| crystal | system | theory | bond order (Wiberg) between Ta and the ligand phenolic O | WBI between Ta and the donor N atom in the ligand ring | min. Ta–O(hydroxo) Wiberg bond order (WBO) | greatest Wiberg bond index from Ta to a hydroxido ligand |
|---|---|---|---|---|---|---|
| aqueous [Ta(C9H6NO)(OH)4] | distorted octahedral, singlet, ligand bound by 1 phenolic O and 1 ring N; ligand, in any protonation state: 8-hydroxyquinolinate | ωB97M-V/SMD//B3LYP-D4 with no outer waters | 0.63 | 0.33 | 0.81 | 0.91 |